Simulation summary

the aqueous cleavage of the Ge-O bond of Ge(OH)3-OSiH3 (a cluster model of SiGe's oxide) by HF2⁻, 3 further explicit waters, etchant at 1 mol/L, associative path by LC-ωPBE-D3(BJ)/SMD//B3LYP-D4 (remark: this method missed its lab check) -> ΔG‡(25 °C, largest rise from reactants or any earlier minimum) 42.8 kJ mol⁻¹, log₁₀(k_TST/s⁻¹) per bond (25 °C, [etchant] = 1 M) 5.3
reaction of HBr with Ga(OH)2(H2O)–NH2 (model compound for GaN) that cleaves the Ga–N linkage in aqueous solution, via initial addition of the incoming ligand to the metal, 1 M etchant as a preformed complex, 3 added explicit waters by ωB97M-V/SMD//B3LYP-D4 (remark: this method missed its lab check; the metal has fewer neighbors than in many solids, so may react far more easily than its film; the metal may hold too few waters; ωB97M-V's barriers on metals are below measured ones) -> ΔG‡(25 °C, largest rise from reactants or any earlier minimum) 39.6 kJ mol⁻¹, log10 of the Eyring rate constant per bond (s⁻¹) at 25 °C and 1 M preassociated etchant 5.8